Within HSE06, Ga2Al3PAs4 (R3m) is found to have a lattice parameter a of 3.989 Å, a unit cell dimension c of 48.83 Å, a crystallographic density Dx of 4.080 g/cm3, an avg. NN distance rNN of 2.430 Å and a shortest nearest-neighbor distance of 2.369 Å.